Simulation summary

Calculations on MgCdSnGeO6 in No. 146 with PBE (remark: doubtful: it includes the strain energy of another functional's geometry) yield an energy of mixing from Mg2SnGeO6 and Cd2SnGeO6 in the R3 structure of 9.785 meV/atom.